Within HSE06, In in place of Si at the interface of C49-TiSi2(010) on Si(001) (1.69×10¹⁴ per cm²) (remark: a nearly equal site gives another shift; the contact is strongly strained; an idealized interface; the same calculation in r2SCAN failed its lab check) is found to have an interface segregation energy E$_{seg}$ with respect to bulk Si of -1.25 eV, a ΔE$_{seg}$ from C49-TiSi$_2$ of -1.54 eV and an energy of the impurity in bulk C49-TiSi$_2$ with respect to bulk silicon of 0.29 eV.
YCu2 on Si(111) was studied in r2SCAN with HSE06 band edges (remark: this method failed its lab check), where its electron Schottky barrier equals 0.30 eV and its hole Schottky barrier equals 0.81 eV.
a film of NiSi(111) on RbO(011) was studied in r2SCAN+rVV10, where its shortest interfacial contact distance equals 1.88 Å and its interfacial dipole energy equals 3.05 eV.
Si$_3$N$_4$ on top of GaN was studied in r2SCAN with hybrid band edges (remark: a learned potential made the glass), where its VBO (hole barrier) equals -0.087 eV. Experimentally, the interface of GaN with Si3N4 has a valence band offset of 0.4 eV (Si3N4's edge is the higher, (0001) face, type II alignment, on GaN (0001), photoemission).
the Hf$_2$Au/O-terminated diamond(111) contact was studied in r2SCAN with HSE06 band edges (remark: this method failed its lab check), where its electron Schottky barrier equals 3.20 eV and its hole Schottky barrier equals 2.10 eV.
amorphous Y0.8Al0.2O1.5 on Ge was studied in r2SCAN (remark: a learned potential made the glass; this method failed its lab check), where its density ρ of the insulating film equals 4.629 g/cm³ and its insulator's high-frequency relative permittivity ε$_∞$ equals 3.567.
the ScPd$_2$Ga/3C-SiC(110) contact was studied in r2SCAN, where its interfacial energy σ equals 1.82 J m-2.
Within r2SCAN+rVV10, a film of monoclinic MoO$_2$(10-1) on AlAs(110) (remark: this method failed a lab check: work of separation) is found to have a work of separation W$_{sep}$ of 1.00 J m-2.
a film of BaCu$_4$S$_3$(010) on Sr$_2$TiO$_4$(001) was studied in r2SCAN+rVV10, where its work of separation W$_{sep}$ equals 0.75 J m-2, its shortest interfacial contact distance equals 2.50 Å and its interfacial dipole energy equals 0.22 eV.
Within r2SCAN+rVV10 with HSE06 band edges, TiNBr on CdI2 is found to have a CBO (TiNBr relative to CdI$_2$) of -1.816 eV.
SrSn0.5Ti0.5O3/LaGa0.5In0.5O3 on KTaO3(001) was studied in a dielectric-dependent hybrid+SOC (remark: this method failed a lab check: barrier for electrons), where its CBO (LaGa$_{0.5}$In$_{0.5}$O$_3$ relative to SrSn$_{0.5}$Ti$_{0.5}$O$_3$) equals 0.447 eV.
Within r2SCAN with HSE06 band edges, the W$_2$B/3C-SiC(110) contact (remark: this method failed its lab check) is found to have an electron Schottky barrier of 0.58 eV and a hole Schottky barrier of 1.64 eV.
a TaSb$_2$(001) contact to TaRuSb(110) was studied in r2SCAN+rVV10 with HSE06 band edges (remark: this method failed a lab check: a barrier's change between two metals on one substrate), where its electron Schottky barrier equals 0.58 eV and its hole Schottky barrier equals 0.67 eV.
Within r2SCAN+rVV10, Pm-3m HoMg(110) on Pnma CaZrO3(010) (remark: this method failed a lab check: work of separation) is found to have a work of separation W$_{sep}$ of 1.72 J m-2.
Ga_Si substitutional impurity at the NiSi$_2$(110)∥Si(110) interface (1.59×10¹⁴ cm⁻²) was studied in r2SCAN (remark: an idealized interface; this method failed its lab check), where its relative energy when substituting for Si in the bulk-like region of Si (main interface site = 0) equals 0.99 eV, its E(Si site, 5th atomic layer of Si) − E(main interface site) equals 0.87 eV, its relative energy (Si site in the 3rd Si atomic layer vs. main interface site) equals 0.69 eV, its energy difference ΔE for Si-site substitution in the first Si atomic layer, measured from the main interface site equals 0.14 eV, its relative energy when substituting for Si in the first NiSi$_2$ atomic layer (main interface site = 0) equals 0.00 eV and its solute energy relative to the main interface site (substituted for Si, second atomic layer on the NiSi$_2$ side) equals 0.04 eV.
Within r2SCAN+rVV10 with HSE06 band edges, SrZn$_2$As$_2$(0001) on top of hexagonal CdS(0001)A is found to have a VBO (SrZn$_2$As$_2$ relative to CdS) of 1.72 eV and a CBO (SrZn$_2$As$_2$ relative to CdS) of 0.62 eV.